Calculated properties

Compound, Symmetry, System, Theory, Result
V3Al, Cmmm, "neutral vanadium vacancy defect (next to 4 Al and 10 V), 36-site supercell", r²SCAN, mean outward shift of the defect site's first shell of neighbours -0.022 Å; largest shift of a host atom 0.186 Å
PbCd3S4, Pm, "neutral O interstitial, 32-atom cell, from the pure elements", r²SCAN, formation energy 0.3 eV